CaO6RuSrY in Pc was studied in r²SCAN, where its volume per atom equals 13.2 Å³/atom.
Ce2FeO5 in Pnma was studied in r2SCAN+U, where its volume per atom equals 14.5 Å³/atom.
AsGe2S2 in C2/m was studied in r2SCAN+D4, where its volume per atom equals 24.0 Å³/atom.
BeSiAsP in Cc was studied in r2SCANh, where its volume per atom equals 17.7 Å³/atom.